With ωB97M-V/SMD//B3LYP-D4 with no outer waters, we obtain for aqueous [Ru(HS)(H2O)5]²⁺ (octahedral, doublet; ligand, in any protonation state: sulfide) a Wiberg bond order from Ru to HS of 1.05, a lowest Ru–OH2 Wiberg bond index of 0.22 and a highest Wiberg bond index (WBI) between Ru and a coordinated water molecule of 0.36.